{"formula": "Hg5CdS4Te2", "sg": "No. 156", "xc": "PET-MAD-S 1.6+D3(BJ) (machine-learned potential)", "min. optical phonon freq. at Γ (imag. as negative) [1/cm]": 14.95}
{"formula": "ordered Ge0.5Si0.5O2", "sg": "No. 65", "case": "shear strain of +3% between the [001] and [100] directions", "xc": "PET-OMat-S+D3(BJ) (machine-learned potential)", "strain energy Es [meV per atom]": 5.184, "τ_shear [GPa]": 6.348}